First-principles data

low-density non-crystalline InGaZnO$_4$ (mass density 4.75 g/cm³), O atom (of a hydroxyl; neighbours Ga at 1.93 Å (which has 4 O), Zn at 2.18 Å (4 O); H at 0.975 Å; 0.98 Å from the defect) at interstitial H (charge +1; as a hydroxyl; nearest metals Ga at 2.4 Å, Zn at 2.5 Å, Zn at 2.7 Å, Zn at 2.7 Å and Zn at 3.2 Å) | LAK with a full core hole on r2SCAN geometries (remark: such values missed their lab check; a learned potential made the glass) | defect-induced shift of the same atom's O K-edge onset 1.55 eV | O K-edge XAS centroid shift vs. the same atom in the defect-free structure 0.71 eV